First-principles data

With r²SCAN+rVV10, we obtain for a free-standing (112) slab of tetragonal (P42/nmc) HfO₂ with 8 cation layers ((a, b, c) = (3.6, 3.6, 5.2) Å for indexing, 2:1 F-for-O exchange on both faces, 3 O replaced per face per 36 Å² cell) (remark: not checked against measurements; the film left that phase as it relaxed, and what it became depends on the search) a mean Bader charge of the cations in cation layer 1, counted inward from the surface and averaged over the two faces of 2.73 e, a mean Bader charge of the cations in cation layer 2, counted inward from the surface and averaged over the two faces of 2.69 e, a mean Bader charge of the cations in cation layer 3, counted inward from the surface and averaged over the two faces of 2.68 e and a mean Bader charge of the cations in cation layer 4, counted inward from the surface and averaged over the two faces of 2.66 e. With r²SCAN+rVV10, we obtain for an isolated slab of 6 cation layers cleaved from bulk brookite TiO₂ parallel to (100) (indices for (a, b, c) = (9.2, 5.4, 5.1) Å, 3 H₂O(ads) per 28 Å² on each side) (remark: not checked against measurements) a mean Bader charge of the cations in cation layer 1, counted inward from the surface and averaged over the two faces of 2.31 e, a mean Bader charge of the cations in cation layer 2, counted inward from the surface and averaged over the two faces of 2.36 e and a mean Bader charge of the cations in cation layer 3, counted inward from the surface and averaged over the two faces of 2.35 e. With r²SCAN+rVV10, we obtain for a free-standing (101) slab of polar orthorhombic (Pca21) Hf₀.₅Zr₀.₅O₂ with 8 cation layers (clean slab, biaxial strain of +1.5%, polar axis along c, alternating Hf/Zr layers) (remark: not checked against measurements; it may have no barrier to the lower form; only metastable) an average Bader charge on the cations of cation plane 1, counting from the surface with positive polarization charge of 2.57 e, an average Bader charge on the cations of cation plane 2, counting from the surface with positive polarization charge of 2.65 e, an average Bader charge on the cations of cation plane 3, counting from the surface with positive polarization charge of 2.66 e, an average Bader charge on the cations of cation plane 4, counting from the surface with positive polarization charge of 2.67 e, an average Bader charge on the cations of cation plane 5, counting from the surface with positive polarization charge of 2.67 e and an average Bader charge on the cations of cation plane 6, counting from the surface with positive polarization charge of 2.68 e. Calculations on a free-standing (001) film of 6 cation layers cut from monoclinic (P21/c) ZrO2 (with 2 H2O taken up on each face per 27 Å² cell) with r²SCAN+rVV10 (remark: not checked against measurements) yield a mean Bader charge of the cations in cation layer 1, counted inward from the surface and averaged over the two faces of 2.67 e, a mean Bader charge of the cations in cation layer 2, counted inward from the surface and averaged over the two faces of 2.67 e and a mean Bader charge of the cations in cation layer 3, counted inward from the surface and averaged over the two faces of 2.67 e. Calculations on a free-standing (001) film of 4 cation layers cut from β (C2/m) Ga2O3 (indexed on a 12.2 × 3.0 × 5.8 Å cell, bare) with r²SCAN+rVV10 (remark: not checked against measurements; it may have no barrier to the lower form; only metastable) yield a mean cation Bader charge QB in cation layer 1 from the higher-vacuum-level side of 1.89 e, a mean cation Bader charge QB in cation layer 2 from the higher-vacuum-level side of 1.95 e, a mean cation Bader charge QB in cation layer 3 from the higher-vacuum-level side of 1.95 e and a mean cation Bader charge QB in cation layer 4 from the higher-vacuum-level side of 1.88 e. With r²SCAN+rVV10, we obtain for free-standing α-Al₂O₃ in the corundum structure (R-3c, (0001) slab, thickness = 8 cation layers) (Miller indices referred to a 4.8 × 4.8 × 13.0 Å cell, NH substituted for O, 1 per 20 Å² surface cell on each side) (remark: not checked against measurements) a mean Bader charge of the cations in cation layer 1, counted inward from the surface and averaged over the two faces of 2.46 e, a mean Bader charge of the cations in cation layer 2, counted inward from the surface and averaged over the two faces of 2.51 e, a mean Bader charge of the cations in cation layer 3, counted inward from the surface and averaged over the two faces of 2.52 e and a mean Bader charge of the cations in cation layer 4, counted inward from the surface and averaged over the two faces of 2.52 e. Calculations on an unsupported (001) slab of rutile GeO₂ (space group P42/mnm) containing 16 cation layers (zero adsorbate coverage) with r²SCAN+rVV10 (remark: not checked against measurements) yield a mean Bader charge of the cations in cation layer 1, counted inward from the surface and averaged over the two faces of 2.38 e, a mean Bader charge of the cations in cation layer 2, counted inward from the surface and averaged over the two faces of 2.53 e, a mean Bader charge of the cations in cation layer 3, counted inward from the surface and averaged over the two faces of 2.58 e, a mean Bader charge of the cations in cation layer 4, counted inward from the surface and averaged over the two faces of 2.58 e, a mean Bader charge of the cations in cation layer 5, counted inward from the surface and averaged over the two faces of 2.59 e and a mean Bader charge of the cations in cation layer 6, counted inward from the surface and averaged over the two faces of 2.59 e. With r²SCAN+rVV10, we obtain for a free-standing (10-10) film of 6 cation layers cut from wurtzite (P63mc) GaN (2×1 cell, with 5 H2O taken up on each face per 33 Å² cell) (remark: not checked against measurements) a mean Bader charge of the cations in cation layer 1, counted inward from the surface and averaged over the two faces of 1.72 e, a mean Bader charge of the cations in cation layer 2, counted inward from the surface and averaged over the two faces of 1.62 e and a mean Bader charge of the cations in cation layer 3, counted inward from the surface and averaged over the two faces of 1.62 e. Calculations on a free-standing (01-11) film of 6 cation layers cut from hexagonal (P-3m1) La2O3 (hkl relative to a 3.9 Å × 3.9 Å × 6.1 Å cell, unpassivated) with r²SCAN+rVV10 (remark: not checked against measurements) yield a mean Bader charge of the cations in cation layer 1, counted inward from the surface and averaged over the two faces of 2.07 e, a mean Bader charge of the cations in cation layer 2, counted inward from the surface and averaged over the two faces of 2.08 e and a mean Bader charge of the cations in cation layer 3, counted inward from the surface and averaged over the two faces of 2.08 e.